Calculated properties

monoclinic KVO<sub>2</sub>(SeO<sub>4</sub>)·H<sub>2</sub>O (11-2) surface (P2<sub>1</sub>/c); r2SCAN; surface energy γ 0.30 J/m2